formula & method & remark & DC dielectric constant \\
\hline
Ge$_{29}$Se$_{36}$S$_{35}$ glass (at.%) & r²SCAN & a learned potential made the glass & 6.35 \\